Calculated properties

Within vdW-DF3-opt2, Ag2Ga2SeSTe2 (C2) is found to have a volume of 26.4 Å³/atom.

BaAuSn (#194) was studied in WC (remark: doubtful: it relaxed to a cell whose proportions differ from the given one's by over 8%; without LO-TO splitting), where its highest zone-center phonon frequency equals 158 cm-1.

CaMg$_{2}$P$_{2}$ (#164) was studied in MN15-L, where its hole mass (harmonic mean over directions) equals 0.427 m_e.

TaW$_{4}$N$_{5}$ (#38) was studied in GGA-PBEsol, where its lowest optical phonon at the zone centre (negative if imaginary) equals 72.66 cm⁻¹, its electron-phonon coupling constant λ equals 1.254 and its electrons' mean free path at 300 K equals 2.393 nm.

Within MACE-MPA-0 (machine-learned potential), Mg$_{2}$CdZnO$_{4}$ (#115) (+1% biaxial strain in the (001) plane) is found to have a volume of 13.4 Å³/atom.

Within DD-RSH-CAM, CaAg$_{2}$GeS$_{4}$ (#23) is found to have a calculated smallest direct gap of 2.326 eV.

CrAl$_{2}$Ga$_{2}$ (#69) was studied in SCAN, where its formation energy equals -0.04 eV/atom.

Within PET-OMat-S (machine-learned potential), Ta2NbGeSi5 (C2) is found to have a bulk modulus of 173 GPa.

Within r²SCAN, indium orthophosphate (#82) is found to have a formation energy of -2.18 eV/atom.

Within PET-MAD-S 1.6+D3(BJ) (machine-learned potential), elpasolite Cs$_{2}$NaLuBr$_{6}$ is found to have a bulk modulus of 19 GPa.

Within mBJ, NaCdPO4 (I-4) is found to have a mean electron effective mass of 0.68 m_e.

titanium orthosilicate (#109) was studied in HSE06, where its formation energy equals -2.89 eV/atom.

Within r²SCAN, SnSSe (I41md) (+0.5% uniaxial strain along [110]) (remark: without LO-TO splitting) is found to have a highest zone-center phonon frequency of 304 cm-1.

Zr4PdPtSi4 (C2/m) was studied in GGA-PBEsol, where its calculated band gap equals 0.00 eV.

Within r2SCAN+SOC, VAgGa (#129) is found to have a calculated band gap of 0.00 eV.

Hf$_{2}$TiS$_{6}$ (#164) (+2% biaxial strain in the (0001) plane) was studied in r2SCAN+D3(BJ) (remark: without LO-TO splitting), where its highest zone-center phonon frequency equals 336 cm-1.